Crystal  Space group  Method  Remark  Result
indium monosulfide  P6$_{3}$mc  DFT (PBE)  doubtful  density of states within about 0.2 eV of the Fermi energy 0.385 states/eV per atom
LaMn6Ge4P2  Cmcm  DFT (PBE)  -  cell length a 8.218 Å; unit cell dimension b 17.88 Å; cell length c 5.161 Å